DFT results

At the r²SCAN level, CuSc<sub>2</sub>O (R3m) shows a cell volume per atom of 15 Å³ per atom.
At the GGA-PBEsol level, In5N2PAs2 (R3m) shows a cell volume per atom of 22 Å³ per atom.
At the GGA-PBEsol level, TaIrGe (F-43m) (+2% biaxial strain in the (110) plane) shows a cell volume per atom of 18 Å³ per atom.
At the rMS-RPBEl level, ZrVB<sub>4</sub> (P6/mmm) (1 + 1 superlattice) shows a cell volume per atom of 9 Å³ per atom.